We ran r2SCAN on Ti at the Σ = 9 (221)[1-10] symmetric tilt grain boundary in fcc Ir (substitutional at Ir site, 1.13 solute atoms/nm²) and found that its shortest titanium-iridium distance is 2.62 Å, its Bader charge on the titanium solute is 1.63 e and its expansion normal to the boundary relative to the clean boundary is 0.00 Å.